RPBE//rev-vdW-DF2 gives SiH2Cl adsorbed on Si-terminated CoSi2(111) precovered with 2.7 Me-amd per nm² (1.49 nm² cell, Me-amd: N,N'-dimethylacetamidinate) (remark: the same calculation in rev-vdW-DF2 missed its lab check on clean surfaces; the layer has a lower arrangement that the search missed; the clean surface's cell may differ in width) a change in E_ads with respect to the pristine surface (positive = less strongly bound) of -0.02 eV.